First-principles data

Q: What does SevenNet-l3i5 (machine-learned potential) give for Ga3AlPSb3 (space group P3m1)?
A: The C$_{44}$ is 19.26 GPa, the Poisson's ratio (Voigt–Reuss–Hill average) is 0.296, the Vickers hardness H$_V$ from an empirical formula is 3.295 GPa, the speed of sound (longitudinal, polycrystalline) is 3.922 km/s, the transverse elastic wave velocity in the polycrystal is 2.110 km/s and the elastic-constant Debye temperature T$_D$ is 234.4 K.

Task: estimate the MACE-MPA-0 (machine-learned potential) result for ScZr$_3$Ru$_4$ (space group R$\bar{3}$m).
Answer: C$_{44}$ 107.4 GPa, Poisson's ratio (Voigt–Reuss–Hill average) 0.297, speed of sound (longitudinal, polycrystalline) 5.808 km/s, transverse elastic wave velocity in the polycrystal 3.121 km/s and elastic-constant Debye temperature T$_D$ 400.8 K

Task: estimate the PET-OMAD-S (machine-learned potential) result for Li2KAsBr6 (space group R-3).
Answer: C$_{44}$ 4.52 GPa, Poisson's ratio (Voigt–Reuss–Hill average) 0.267, speed of sound (longitudinal, polycrystalline) 2.600 km/s, transverse elastic wave velocity in the polycrystal 1.466 km/s and elastic-constant Debye temperature T$_D$ 156.1 K

Q: What does PET-OMat-S (machine-learned potential) give for MoRu$_2$Co (space group P$\bar{6}$m2)?
A: The C$_{44}$ is 109.0 GPa, the Poisson's ratio (Voigt–Reuss–Hill average) is 0.290, the speed of sound (longitudinal, polycrystalline) is 5.862 km/s, the transverse elastic wave velocity in the polycrystal is 3.187 km/s and the elastic-constant Debye temperature T$_D$ is 443.5 K.

Q: What does PET-OMat-S (machine-learned potential) give for Cu$_2$InAlTe$_4$ (space group I$\bar{4}$)?
A: The C$_{44}$ is 27.03 GPa, the Poisson's ratio (Voigt–Reuss–Hill average) is 0.309, the speed of sound (longitudinal, polycrystalline) is 3.639 km/s, the transverse elastic wave velocity in the polycrystal is 1.914 km/s and the elastic-constant Debye temperature T$_D$ is 206.1 K.

Q: What does PET-MAD-S 1.6 (machine-learned potential) give for Zr$_2$Zn$_2$GaAl (space group P$\bar{6}$m2)?
A: The C$_{44}$ is 87.12 GPa, the Poisson's ratio (Voigt–Reuss–Hill average) is 0.221, the speed of sound (longitudinal, polycrystalline) is 5.512 km/s, the transverse elastic wave velocity in the polycrystal is 3.299 km/s and the elastic-constant Debye temperature T$_D$ is 420.0 K.

Q: What does PET-OMat-S (machine-learned potential) give for FeCo$_5$Ga$_4$ (space group P4/mmm)?
A: The C$_{44}$ is 104.7 GPa, the Poisson's ratio (Voigt–Reuss–Hill average) is 0.327, the speed of sound (longitudinal, polycrystalline) is 5.472 km/s, the transverse elastic wave velocity in the polycrystal is 2.777 km/s and the elastic-constant Debye temperature T$_D$ is 405.9 K.

Q: What does SevenNet-0 (machine-learned potential) give for Mg$_2$Au$_2$Ag (space group P4/mbm)?
A: The C$_{44}$ is 24.48 GPa, the Poisson's ratio (Voigt–Reuss–Hill average) is 0.391, the speed of sound (longitudinal, polycrystalline) is 3.140 km/s, the transverse elastic wave velocity in the polycrystal is 1.328 km/s and the elastic-constant Debye temperature T$_D$ is 167.1 K.

Task: estimate the SevenNet-0 (machine-learned potential) result for yttrium fluoroselenide (space group P$\bar{6}$m2).
Answer: C$_{44}$ 29.09 GPa and Poisson's ratio (Voigt–Reuss–Hill average) 0.329

Task: estimate the MACE-MPA-0 (machine-learned potential) result for Mg4Pt5Cu (space group P4/mmm).
Answer: C$_{44}$ 83.78 GPa, Poisson's ratio (Voigt–Reuss–Hill average) 0.318, speed of sound (longitudinal, polycrystalline) 4.032 km/s, transverse elastic wave velocity in the polycrystal 2.081 km/s and elastic-constant Debye temperature T$_D$ 278.9 K

Q: What does MACE-MPA-0 (machine-learned potential) give for CrMnAl (space group I4mm)?
A: The C$_{44}$ is 116.1 GPa, the Poisson's ratio (Voigt–Reuss–Hill average) is 0.230, the speed of sound (longitudinal, polycrystalline) is 6.810 km/s, the transverse elastic wave velocity in the polycrystal is 4.032 km/s and the elastic-constant Debye temperature T$_D$ is 577.8 K.

Q: What does PET-MAD-S 1.6+D3(BJ) (machine-learned potential) give for Fr$_4$HfTe$_4$ (space group I$\bar{4}$2m)?
A: The C$_{44}$ is 0.36 GPa, the Poisson's ratio (Voigt–Reuss–Hill average) is 0.405, the speed of sound (longitudinal, polycrystalline) is 1.610 km/s, the transverse elastic wave velocity in the polycrystal is 0.644 km/s and the elastic-constant Debye temperature T$_D$ is 58.50 K.

Q: What does SevenNet-0 (machine-learned potential) give for Sc$_3$RhPd$_2$Ga$_3$ (space group P$\bar{6}$2m)?
A: The C$_{44}$ is 34.31 GPa, the Poisson's ratio (Voigt–Reuss–Hill average) is 0.397, the speed of sound (longitudinal, polycrystalline) is 4.568 km/s, the transverse elastic wave velocity in the polycrystal is 1.889 km/s and the elastic-constant Debye temperature T$_D$ is 246.3 K.

Task: estimate the EAM (force field) result for TiCu$_2$ (space group P6$_3$/mmc).
Answer: C$_{44}$ 38.53 GPa, Poisson's ratio (Voigt–Reuss–Hill average) 0.327, speed of sound (longitudinal, polycrystalline) 5.159 km/s, transverse elastic wave velocity in the polycrystal 2.616 km/s and elastic-constant Debye temperature T$_D$ 366.5 K

Task: estimate the PET-MAD-S 1.6 (machine-learned potential) result for ScZr$_2$Zn$_3$ (space group P4/mmm).
Answer: C$_{44}$ 48.67 GPa, Poisson's ratio (Voigt–Reuss–Hill average) 0.369, speed of sound (longitudinal, polycrystalline) 4.482 km/s, transverse elastic wave velocity in the polycrystal 2.044 km/s and elastic-constant Debye temperature T$_D$ 259.8 K

Task: estimate the PET-OMat-S (machine-learned potential) result for Co$_5$Pd$_4$Ni (space group P3m1).
Answer: C$_{44}$ 58.72 GPa and Poisson's ratio (Voigt–Reuss–Hill average) 0.323